rev-vdW-DF2 run on Ru(CO)4 adsorbed on Ru(0001) precovered with 5.0 O per nm², 1.59 nm² cell (remark: this method missed its lab check on clean surfaces; a ligand is bound by another atom than usual; an adsorbed state may be short-lived; it may split as it lands; the clean surface's cell may differ in width) finished: change in adsorbate binding energy from the clean surface (positive = weakened, negative = strengthened) = 0.69 eV
RPBE//rev-vdW-DF2 run on OH_ad on the molybdenum (321) facet already bearing Cp ligands at a surface density of 2.4 nm⁻², A = 1.67 nm² (remark: the same calculation in rev-vdW-DF2 missed its lab check on clean surfaces; the layer rearranges into a lower form than its reference; the clean surface's cell may differ in width) finished: change in adsorbate binding energy from the clean surface (positive = weakened, negative = strengthened) = 0.28 eV